Calculated properties

Calculations on the gas-phase reaction WF6 + Si(OSiH3)3 → WF5 + SiF(OSiH3)3 (second reactant: a molecular model of an E′ centre, which is a threefold Si with an unpaired electron; surface modeled: silica) with ωB97M-V//ωB97X-D3(BJ) (remark: not checked against measurements; strong spin-orbit coupling is left out) yield a molar reaction enthalpy ΔrH at T = 298 K of -203.0 kJ/mol, a ΔGr at 1 bar and 100 °C of -209.3 kJ/mol, a ΔGr at 1 bar and 200 °C of -211.1 kJ/mol, a ΔGr at 1 bar and 300 °C of -212.9 kJ/mol and a ΔGr at 1 bar and 400 °C of -214.6 kJ/mol.
With ωB97M-V/C-PCM//B3LYP-D4 with no outer waters and a literature proton hydration energy, we obtain for the aqueous equilibrium [Bi(C3H4N2)(H2O)7]³⁺ ⇌ [Bi(C3H4N2)(OH)(H2O)4]²⁺ + 2 H2O + H⁺ (ligand, in any protonation state: pyrazole) (remark: the same calculation in ωB97M-V/SMD missed its lab check) a dissociation constant (pKa, 25 °C) of -7.7.
Calculations on an In atom (with a share of the trapped electrons; neighbours O at 2.17, 2.18, 2.20, 2.29 and 2.34 Å; nearest metal In at 2.83 Å; 4.95 Å from the defect) at interstitial H (charge -1; as a hydroxyl; nearest metals Ga at 2.4 Å, Zn at 2.4 Å, Ga at 2.6 Å, In at 2.8 Å and Zn at 2.9 Å) in amorphous In-Ga-Zn-O (In:Ga:Zn = 2:2:1) with HSE06 on r2SCAN geometries (remark: such values missed their lab check, which had only other elements; a learned potential made the glass; it may ionize in a larger cell; metals trap two of the electrons, and in HSE06 such forms are almost never as stable as charge +1) yield a ¹¹⁵In quadrupolar coupling constant C_Q of 195 MHz and an EFG asymmetry parameter η of 0.15.
Calculations on the cleavage of the Ge–H bond in the germanium cluster model Ge(GeH3)3–H by HF in aqueous solution (3 additional explicit water molecules, 1 M etchant, direct pathway without adduct formation) with r2SCAN-D4/SMD//B3LYP-D4 (remark: this method missed its lab check; ωB97M-V's barriers for Ge and SiGe are far above those from measured etch rates) yield an effective activation Gibbs energy at 25 °C (maximum rise above the lowest preceding minimum, reactants included) of 134.0 kJ/mol and a log10 of the Eyring rate constant per bond (s⁻¹) at 25 °C and 1 M etchant of -10.7.
Calculations on the reaction CoH(PF3)4(g) + 3 SiH2Cl2(g) → CoSi(s) + 2 SiHCl3(g) + 4 PF3(g) + 5/2 H2(g) with rev-vdW-DF2 (remark: this method missed its lab check, putting depositions too far uphill) yield a ZPE-uncorrected reaction energy (electronic energies only) of 0.63 eV, a free energy change of the reaction at 200 °C, 1 bar of each gas of -2.68 eV, a free energy change of the reaction at 300 °C, 1 bar of each gas of -3.29 eV and a free energy change of the reaction at 400 °C, 1 bar of each gas of -3.90 eV.
Calculations on the reaction O-H* + HfCp(NMe2)3 → O-Hf(NMe2)3* + CpH (HfCp(NMe2)3 = (cyclopentadienyl)tris(dimethylamido)hafnium) on non-crystalline HfO2 with 6.7 surface OH groups per square nanometer (slab cell with a surface area of 1.19 nm²) with optB88-vdW//r2SCAN+rVV10 (remark: not checked against measurements; one patch of a glass that a learned potential made; other bonds change too) yield a ΔE, separated reactants → adsorbed products of -1.11 eV, a ΔE_rxn (separated reactants → separated products) of -0.54 eV and a gaseous product desorption energy of 0.57 eV.
With scalar-relativistic CCSD(T), we obtain for the niobium–indium neutral-atom pair in isolation (energy: CM frame, scattering: classical, potential: repulsive part, state: lowest found) (remark: not checked against measurements; less sure, as one determinant describes the pair poorly) a σMT(E = 100 eV) of 5.25 Å², a σMT(E = 300 eV) of 3.27 Å², a σMT(E = 1000 eV) of 1.85 Å² and a σMT(E = 3000 eV) of 0.996 Å².
Calculations on the reaction MoOF2* → MoF2* + O* on Mo(110) with rev-vdW-DF2 (remark: this method puts whole depositions too far uphill) yield a ΔEr (each adsorbed species calculated separately) of -0.71 eV.
With PW6B95-D3(BJ)//ωB97X-D3(BJ), we obtain for the gas-phase protolysis RuCp2 + HI → RuCpI + CpH (remark: the same calculation in ωB97M-V missed its lab check on activation energies; the saddle lies below the separated products) a ΔH‡(298 K) relative to separated reactants on the singlet surface of 115.1 kJ/mol.
With rev-vdW-DF2, we obtain for a 0°-aligned WS2/WS2 bilayer with both layers on AbA sites (under 2 GPa of vertical compressive stress, atomic planes lettered upward, capitals mark anions) (remark: not checked against measurements; sensitive to the choice of valence shells) a generalized stacking fault energy (enthalpy) relative to AbA BcB of 130.91 meV per unit cell and a perpendicular distance between facing atomic planes of neighbouring layers of 3.420 angstrom.
Calculations on a complex of oxygen at the carbon position and a carbon-on-silicon antisite in 4H-SiC (4H polytype, charge 0, on the Si site with 4 C at 1.88 to 1.89 Å and the C site with 4 Si at 1.88 to 1.90 Å, atom: O with 3 Si at 1.83 to 1.84 Å, part of the defect) with HSE06 ΔSCF on r2SCAN geometries (remark: such values missed their lab check) yield an O 1s core-level binding energy shift relative to substitutional O on the C site in charge state +2 of -1.17 eV.
Calculations on the MoCl5/TiN(100) adsorption system with a bare substrate (adsorbed without dissociation, 0.86/nm²) with vdW-DF2 yield a shortest Cl-Ti bond length between adsorbate and surface of 2.48 angstrom.
With ωB97M-V//PBE0-D3(BJ), we obtain for the gas-phase reaction TaFCl4 → TaCl4 + F a DH_298 (bond dissociation enthalpy) of 507.7 kJ/mol, a reaction Gibbs energy, ΔrG, at T = 298 K and p = 1 bar of 464 kJ/mol, a reaction Gibbs energy, ΔrG, at T = 500 K and p = 1 bar of 435 kJ/mol and a reaction Gibbs energy, ΔrG, at T = 700 K and p = 1 bar of 406 kJ/mol.
With DFT (r2SCAN), we obtain for HfO2, tetragonal, S.G. P42/nmc, cation sites 12.5% Al and 12.5% Ta (relaxed lattice parameters and positions (zero stress), one Hf24Al4Ta4O64 SQS, no configurational averaging) (remark: the same calculation in r2SCAN+rVV10 missed its lab check; the tetragonal cell is distorted, and is tetragonal only on average) an average clamped static dielectric constant of 24.8, a smallest principal component of the clamped static dielectric tensor of 16.3, an intermediate principal static dielectric constant at constant strain of 23.0 and a largest principal static relative permittivity ε^S of 35.0.
With HSE06 on r2SCAN geometries, we obtain for an O atom (bonded to 3 Ga and 1 Zn; 3.80 Å from the defect) at interstitial H (charge +1; as a hydroxyl; nearest metals Ga at 2.4 Å, Zn at 2.5 Å, Zn at 2.5 Å, Zn at 2.6 Å and Zn at 2.8 Å) in amorphous Ga-Zn oxide (Ga:Zn = 1:2) (remark: such values missed their lab check; a learned potential made the glass; includes a lasting rearrangement of the glass) a nuclear quadrupole coupling constant C_Q of ¹⁷O of 2.09 MHz.
With HSE06-D3(BJ)//r2SCAN+rVV10, we obtain for the reaction C5H9O2* + H2 → tBuCOOH + H* at a full inhibitor layer of pivalic acid (bound by tBuCOOH + OH* → C5H9O2* + H2O; 0.7 per nm²) on methylated amorphous SiO2 (a model of SiOCH), with 2.8 Si-CH3 and 1.4 OH per nm² (1.45 nm² cell) (remark: r2SCAN+rVV10 missed its lab check on layers' densities and losses; one patch of a glass that a learned potential made; the slab may have a lower form) an activation energy from the adsorbed state of 1.76 eV, a saddle-point energy relative to the isolated reactants of 1.65 eV, a ΔE, separated reactants → adsorbed products of 0.70 eV, a ΔE_rxn (separated reactants → separated products) of 1.12 eV and a gaseous product desorption energy of 0.41 eV.
Calculations on the aqueous cleavage of the Si-N bond of Si(NH2)2(OH)-NHSiH3 (a cluster model of silicon nitride) by F⁻ with NH4⁺ (3 further explicit waters, etchant at 1 mol/L, its parts already together, an alternative to the lowest path found, associative path) with LC-ωPBE-D3(BJ)/SMD//B3LYP-D4 (remark: this method missed its lab check; ωB97M-V's Si-N barriers are far below those from measured etch rates) yield an effective activation Gibbs energy at 25 °C (maximum rise above the lowest preceding minimum, reactants included) of 51.1 kJ/mol.
With scalar-relativistic r2SCAN, we obtain for the tin–iodine neutral-atom pair in isolation (lowest electronic state found, unrestricted calculation) an excess of α over β electrons at an interatomic distance of 0.9 Å of 1, an excess of α over β electrons at an interatomic distance of 1 Å of 1, an excess of α over β electrons at an interatomic distance of 1.1 Å of 1, an excess of α over β electrons at an interatomic distance of 1.2 Å of 1, an excess of α over β electrons at an interatomic distance of 1.3 Å of 1 and an excess of α over β electrons at an interatomic distance of 1.4 Å of 1.
Calculations on C on O's site in hexagonal La2O3 in P-3m1 (in its lowest form at each charge) with DD-r2SCAN (remark: not checked against measurements) yield an Ω_rel at q = 0 of 8.1 Å3.
Calculations on the reactant complex of the gas-phase reaction Hf(N(CH3)2)3Cp + cyclo[NHSiH2NHSiH2] → Hf(cyclo[NSiH2NHSiH2])(N(CH3)2)2Cp + HN(CH3)2 (singlet; second reactant: a molecular model of a silazane ring of two Si; surface modeled: silicon nitride) with ωB97X-D3(BJ) (remark: a structure keeps a stray imaginary mode) yield an entropy relative to the separated reactants at 298 K and 1 bar of -224.7 J/(mol K).
With hybrid DFT (HSE06), we obtain for silver at the silicon position in zinc-blende SiGe (chemically ordered alloy, most stable configuration at every charge state) (remark: the spin is unsure; not checked against measurements) a defect level E(0/-1) − Ev, hydrostatic strain with ΔV/V₀ = -1.5% of 0.499 eV, a defect level E(0/-1) − Ev, hydrostatic strain with ΔV/V₀ = +1.5% of 0.503 eV, a defect level (0/-1) above Ev with -2% biaxial strain in the (001) plane, in the energetically preferred orientation of 0.475 eV, a defect level (0/-1) above Ev with +2% biaxial strain in the (001) plane, in the energetically preferred orientation of 0.413 eV, a CTL (0/-1) from the valence band edge at -1% strain, [110] uniaxial loading, most favourable orientation of 0.404 eV and a CTL (0/-1) from the valence band edge at +1% strain, [110] uniaxial loading, most favourable orientation of 0.456 eV.
With ωB97M-V//ωB97X-D3(BJ), we obtain for an intermediate in the gas-phase ligand-exchange reaction TaBr5 + Al(CH3)3 → Ta(CH3)Br4 + Al(CH3)2Br (S = 0, new bonds formed and old bonds not yet broken) (remark: not checked against measurements) a 298 K enthalpy referenced to the isolated reactants of -76.5 kJ/mol.
With PBE0-D3(BJ)//ωB97X-D3(BJ), we obtain for the reaction W(CO)(N2)(g) + e⁻ → W(CO)(g) + N2⁺(g) + 2e⁻ (remark: not checked against measurements; a ground state's spin is unsure) a thermochemical onset at 0 K of 16.73 eV.
With rev-vdW-DF2, we obtain for Ge in place of one Ti atom 1.0 Å below the Si-terminated C54-TiSi2(111) surface (axes a < b < c, Ge relaxes off the site) (remark: the clean surface is partly reconstructed) a h_Ge above the clean-surface top atomic plane of 0.95 angstrom, a distance of Ge from the ideal lattice position of 1.97 angstrom, a distance between Ge and the closest Si atom of 2.49 angstrom, a Bader charge on Ge of 0.07 e and a largest host-lattice atomic displacement u_max of 0.38 angstrom.